r²SCAN run on Pd4Cu5Ge [P-1] finished: V_zz at the Ge nucleus = 8.75 ×10²¹ V/m², quadrupole asymmetry parameter for germanium = 0.18, unsigned quadrupole coupling constant (QCC) of Ge = 41.5 MHz, Ge NQR frequency ν_NQR (highest line) = 6.89 MHz
r²SCAN+U+rVV10 run on ScInVCl6 [P-31c] finished: V_zz at the Cl nucleus = -6.35 ×10²¹ V/m², quadrupole asymmetry parameter for chlorine = 0.04, unsigned quadrupole coupling constant (QCC) of Cl = 12.5 MHz, Cl NQR frequency ν_NQR (highest line) = 6.27 MHz
r²SCAN run on Ba(OH)Br [P63mc] finished: V_zz at the Br nucleus = 3.53 ×10²¹ V/m², quadrupole asymmetry parameter for bromine = 0.00, unsigned quadrupole coupling constant (QCC) of Br = 26.3 MHz, Br NQR frequency ν_NQR (highest line) = 13.2 MHz
r²SCAN run on Ga4Pt6La [P-6m2] finished: V_zz at the La nucleus = -8.47 ×10²¹ V/m², quadrupole asymmetry parameter for lanthanum = 0.00, unsigned quadrupole coupling constant (QCC) of La = 42.2 MHz, La NQR frequency ν_NQR (highest line) = 9.05 MHz
r²SCAN+rVV10 run on CoNbTe5 [Cmcm] finished: V_zz at the Co nucleus = -1.62 ×10²¹ V/m², quadrupole asymmetry parameter for cobalt = 0.49, unsigned quadrupole coupling constant (QCC) of Co = 16.4 MHz, Co NQR frequency ν_NQR (highest line) = 3.43 MHz, V_zz at the Nb nucleus = -1.71 ×10²¹ V/m², quadrupole asymmetry parameter for niobium = 0.72
r²SCAN run on Rh4CaAs2 [P42/mnm] finished: V_zz at the As nucleus = 3.80 ×10²¹ V/m², quadrupole asymmetry parameter for arsenic = 0.52, unsigned quadrupole coupling constant (QCC) of As = 28.6 MHz, As NQR frequency ν_NQR (highest line) = 14.9 MHz
r²SCAN run on ZnFe2Ti [P4/mmm] finished: V_zz at the Zn nucleus = 0.31 ×10²¹ V/m², quadrupole asymmetry parameter for zinc = 0.00, unsigned quadrupole coupling constant (QCC) of Zn = 0.902 MHz, Zn NQR frequency ν_NQR (highest line) = 0.271 MHz
r²SCAN+rVV10 run on Bi2Ca4Sb [I-42d] finished: V_zz at the Ca nucleus = -0.61 ×10²¹ V/m², quadrupole asymmetry parameter for calcium = 0.51, unsigned quadrupole coupling constant (QCC) of Ca = 0.598 MHz, Ca NQR frequency ν_NQR (highest line) = 0.125 MHz, V_zz at the Bi nucleus = -16.8 ×10²¹ V/m², quadrupole asymmetry parameter for bismuth = 0.38
r²SCAN run on La2CaO4 [Fd-3m] finished: V_zz at the Ca nucleus = 0.00 ×10²¹ V/m², V_zz at the La nucleus = -5.32 ×10²¹ V/m², quadrupole asymmetry parameter for lanthanum = 0.00, unsigned quadrupole coupling constant (QCC) of La = 26.5 MHz, La NQR frequency ν_NQR (highest line) = 5.68 MHz, V_zz at the O nucleus = 1.18 ×10²¹ V/m²
r²SCAN run on Cu3Pd4Te [Fmmm] finished: V_zz at the Pd nucleus = 5.60 ×10²¹ V/m², quadrupole asymmetry parameter for palladium = 0.45, unsigned quadrupole coupling constant (QCC) of Pd = 89.4 MHz, Pd NQR frequency ν_NQR (highest line) = 25.9 MHz, V_zz at the Te nucleus = 7.66 ×10²¹ V/m², quadrupole asymmetry parameter for tellurium = 0.11
r²SCAN+rVV10 run on In2TlNaI4 [P2/m] finished: V_zz at the Na nucleus = 0.053 ×10²¹ V/m², quadrupole asymmetry parameter for sodium = 0.26, unsigned quadrupole coupling constant (QCC) of Na = 0.134 MHz, Na NQR frequency ν_NQR (highest line) = 0.068 MHz, V_zz at the Tl nucleus = -1.97 ×10²¹ V/m², quadrupole asymmetry parameter for thallium = 0.49
r²SCAN run on Zn2AuIr [P4/mmm] finished: V_zz at the Zn nucleus = 4.76 ×10²¹ V/m², quadrupole asymmetry parameter for zinc = 0.07, unsigned quadrupole coupling constant (QCC) of Zn = 14.0 MHz, Zn NQR frequency ν_NQR (highest line) = 4.21 MHz
r²SCAN+rVV10 run on CuLaSrSeS2 [Cmcm] finished: V_zz at the Sr nucleus = -3.78 ×10²¹ V/m², quadrupole asymmetry parameter for strontium = 0.50, unsigned quadrupole coupling constant (QCC) of Sr = 27.8 MHz, Sr NQR frequency ν_NQR (highest line) = 4.55 MHz, V_zz at the La nucleus = 5.19 ×10²¹ V/m², quadrupole asymmetry parameter for lanthanum = 0.19
r²SCAN run on In5Cu3La2 [Ibam] finished: V_zz at the La nucleus = 5.46 ×10²¹ V/m², quadrupole asymmetry parameter for lanthanum = 0.05, unsigned quadrupole coupling constant (QCC) of La = 27.2 MHz, La NQR frequency ν_NQR (highest line) = 5.83 MHz
r²SCAN+U run on WK3Cl2F6 [P-3m1] finished: V_zz at the K nucleus = 1.42 ×10²¹ V/m², quadrupole asymmetry parameter for potassium = 0.75, unsigned quadrupole coupling constant (QCC) of K = 2.06 MHz, K NQR frequency ν_NQR (highest line) = 1.13 MHz, V_zz at the W nucleus = -26.7 ×10²¹ V/m², quadrupole asymmetry parameter for tungsten = 0.04
r²SCAN run on Al3WY3Ge2 [P-62m] finished: V_zz at the Y nucleus = 1.51 ×10²¹ V/m², quadrupole asymmetry parameter for yttrium = 0.65, V_zz at the W nucleus = -12.5 ×10²¹ V/m², quadrupole asymmetry parameter for tungsten = 0.08, V_zz at the Al nucleus = -3.28 ×10²¹ V/m², quadrupole asymmetry parameter for aluminum = 0.52
r²SCAN run on CuFeRhS4 [P4122] finished: V_zz at the Rh nucleus = -2.45 ×10²¹ V/m², quadrupole asymmetry parameter for rhodium = 0.23
r²SCAN run on ZnMgLaCa [P4mm] finished: V_zz at the Zn nucleus = -0.72 ×10²¹ V/m², quadrupole asymmetry parameter for zinc = 0.00, unsigned quadrupole coupling constant (QCC) of Zn = 2.13 MHz, Zn NQR frequency ν_NQR (highest line) = 0.638 MHz
r²SCAN run on In2Au15Sr2 [R-3m] finished: V_zz at the Sr nucleus = 3.01 ×10²¹ V/m², quadrupole asymmetry parameter for strontium = 0.00, unsigned quadrupole coupling constant (QCC) of Sr = 22.2 MHz, Sr NQR frequency ν_NQR (highest line) = 3.70 MHz, V_zz at the In nucleus = -9.92 ×10²¹ V/m², quadrupole asymmetry parameter for indium = 0.00
r²SCAN run on Sn4AlAu5 [P-1] finished: V_zz at the Al nucleus = -2.92 ×10²¹ V/m², quadrupole asymmetry parameter for aluminum = 0.74, unsigned quadrupole coupling constant (QCC) of Al = 10.3 MHz, Al NQR frequency ν_NQR (highest line) = 2.85 MHz
r²SCAN+rVV10 run on PaTl2RbCl8 [P2/m] finished: V_zz at the Rb nucleus = -4.39 ×10²¹ V/m², quadrupole asymmetry parameter for rubidium = 0.12, unsigned quadrupole coupling constant (QCC) of Rb = 14.2 MHz, Rb NQR frequency ν_NQR (highest line) = 7.10 MHz, V_zz at the Tl nucleus = 21.3 ×10²¹ V/m², quadrupole asymmetry parameter for thallium = 0.63
r²SCAN run on SrMo2O12P2 [P21/c] finished: V_zz at the Sr nucleus = -4.34 ×10²¹ V/m², quadrupole asymmetry parameter for strontium = 0.64, unsigned quadrupole coupling constant (QCC) of Sr = 32.0 MHz, Sr NQR frequency ν_NQR (highest line) = 5.16 MHz
r²SCAN+rVV10 run on C32H26N2 [P-1] finished: V_zz at the N nucleus = -10.0 ×10²¹ V/m², quadrupole asymmetry parameter for nitrogen = 0.16, unsigned quadrupole coupling constant (QCC) of N = 4.95 MHz, N NQR frequency ν_NQR (highest line) = 3.92 MHz
r²SCAN run on Mo2NbTa2Ti4 [P-1] finished: V_zz at the Ta nucleus = 6.12 ×10²¹ V/m², quadrupole asymmetry parameter for tantalum = 0.86, unsigned quadrupole coupling constant (QCC) of Ta = 469 MHz, Ta NQR frequency ν_NQR (highest line) = 92.6 MHz, V_zz at the Nb nucleus = -5.21 ×10²¹ V/m², quadrupole asymmetry parameter for niobium = 0.47